{"formula": "SrIrNi", "sg": "Imma", "case": "Ag substituting for Ir, 1 in 12", "xc": "r2SCAN", "lattice constant a [angstrom]": 5.347, "unit-cell edge length b [angstrom]": 5.344, "unit-cell parameter c [angstrom]": 7.532, "mean distance between the dopant and its 6 nearest neighbours [angstrom]": 2.755, "lattice volume change on a per-atom basis [%]": 0.745}
{"formula": "Sc4Au3Ge", "sg": "R-3m", "case": "(10-10) surface, 5.5 Å film", "xc": "PBEsol", "theoretical band gap [eV]": 0.00}
{"formula": "NbMo3S4Se4", "sg": "Pmm2", "case": "Sb substituting for Se (Sb_Se) (next to 3 Mo), 1/8 substitution", "xc": "MS-PBEl", "remark": "doubtful: it includes the strain energy of another functional's geometry", "substitutional energy [eV]": 1.86}
{"formula": "ScCrO4 (scandium chromium oxide)", "sg": "I4_1/amd", "case": "(110) surface, t_film = 7.2 Å", "xc": "HSE06", "magnetization M [Bohr magnetons per atom]": 0.17}